{"compound": "ordered Mg0.2Zn0.8Se0.8Te0.2(010)", "space_group": "Cm, No. 8", "system": "6.1 Å slab", "method": "DFT (PBEsol)", "computed smallest direct gap [eV]": 2.033}